Computed values

[ωB97M-V/SMD//B3LYP-D4] first intermediate in the aqueous cleavage of the Si-C bond of Si(OH)3-C≡CH (a cluster model of a low-k film, as made or after a plasma) by F⁻, 3 further explicit waters, etchant at 1 mol/L, associative path; at this point: adduct: Wiberg bond order between the central Si and the leaving C = 0.64, net atomic charge of the silicon centre from intrinsic atomic orbitals = 1.81 e, leaving C atom charge (IAO) = -0.42 e, Wiberg bond index of the newly formed Si–F bond = 0.46
[ωB97M-V/SMD//B3LYP-D4] first transition state in the aqueous cleavage of the Si-C bond of Si(OH)3-CH2SiH3 (a cluster model of SiC or SiCO) by water (helped by NH3), 3 further explicit waters, etchant at 1 mol/L, associative path; at this point: Si-O forms and H transfer: Wiberg bond order between the central Si and the leaving C = 0.74, net atomic charge of the silicon centre from intrinsic atomic orbitals = 1.77 e, leaving C atom charge (IAO) = -1.11 e, Wiberg bond index of the forming Si–O bond = 0.35
[ωB97M-V/SMD//B3LYP-D4] transition state 2 of the Si(NH2)3-CH2SiH3 + HF2⁻ reaction in aqueous solution (Si–C scission, cluster model of SiCN), 3 further explicit waters, etchant at 1 mol/L, associative path; at this point: Si-O forms and H transfer: Wiberg bond order between the central Si and the leaving C = 0.77, net atomic charge of the silicon centre from intrinsic atomic orbitals = 1.71 e, leaving C atom charge (IAO) = -1.08 e, Wiberg bond index of the forming Si–O bond = 0.12
[ωB97M-V/SMD//B3LYP-D4] second transition state in the aqueous cleavage of the Si-C bond of SiF3-CH3 (a cluster model of a low-k organosilicate) by F⁻ with NH4⁺, 3 further explicit waters, etchant at 1 mol/L, its parts already together, associative path; at this point: Si-O forms: Wiberg bond order between the central Si and the leaving C = 0.77, net atomic charge of the silicon centre from intrinsic atomic orbitals = 1.92 e, leaving C atom charge (IAO) = -0.92 e, Wiberg bond index of the forming Si–O bond = 0.10
[ωB97M-V/SMD//B3LYP-D4] second activated complex formed as HF splits the silicon–carbon bond of Si(NH2)3-CH2SiH3 (a cluster mimicking SiCN) in aqueous solution, 3 further explicit waters, etchant at 1 mol/L, associative path; at this point: Si-O forms and H transfer: Wiberg bond order between the central Si and the leaving C = 0.75, net atomic charge of the silicon centre from intrinsic atomic orbitals = 1.70 e, leaving C atom charge (IAO) = -1.10 e, Wiberg bond index of the forming Si–O bond = 0.14
[ωB97M-V/SMD//B3LYP-D4] second transition state in the aqueous cleavage of the Si-C bond of Si(OH)3-CH3 (a cluster model of a low-k organosilicate) by HF, 3 further explicit waters, etchant at 1 mol/L, associative path; at this point: Si-C breaks and 2 H transfers: Wiberg bond order between the central Si and the leaving C = 0.40, net atomic charge of the silicon centre from intrinsic atomic orbitals = 1.88 e, leaving C atom charge (IAO) = -0.94 e
[ωB97M-V/SMD//B3LYP-D4] first transition state in the aqueous cleavage of the Si-C bond of Si(OSiH3)3-CH3 (a cluster model of a low-k organosilicate) by two HF, 3 further explicit waters, etchant at 1 mol/L, its parts already together, associative path; at this point: Si-F forms and H transfer: Wiberg bond order between the central Si and the leaving C = 0.82, net atomic charge of the silicon centre from intrinsic atomic orbitals = 1.78 e, leaving C atom charge (IAO) = -0.91 e, Wiberg bond index of the forming Si–F bond = 0.24
[ωB97M-V/SMD//B3LYP-D4] second transition state in the aqueous cleavage of the Si-C bond of Si(CH2SiH3)F2-CH2SiH3 (a cluster model of SiC or SiCO) by HF, 3 further explicit waters, etchant at 1 mol/L, associative path; at this point: Si-C breaks and 2 H transfers: Wiberg bond order between the central Si and the leaving C = 0.51, net atomic charge of the silicon centre from intrinsic atomic orbitals = 1.85 e, leaving C atom charge (IAO) = -1.08 e
[ωB97M-V/SMD//B3LYP-D4] second transition state in the aqueous cleavage of the Si-C bond of Si(OH)3-CH2SiH3 (a cluster model of SiC or SiCO) by HF2⁻, 4 further explicit waters, etchant at 1 mol/L, associative path; at this point: Si-C breaks and 3 H transfers: Wiberg bond order between the central Si and the leaving C = 0.14, net atomic charge of the silicon centre from intrinsic atomic orbitals = 1.96 e, leaving C atom charge (IAO) = -1.23 e